Task: estimate the a calculation of effective masses (r²SCAN on HSE06's structure, without spin-orbit coupling) result for orthorhombic Sr2NbO3N (No. 71).
Answer: mean mass of the heavier carrier in r2SCAN 0.38 mₑ

Q: What does a calculation of effective masses (r²SCAN on HSE06's structure, without spin-orbit coupling) give for orthorhombic Sr2TaO3N (No. 71)?
A: The mean mass of the heavier carrier in r2SCAN is 0.40 mₑ.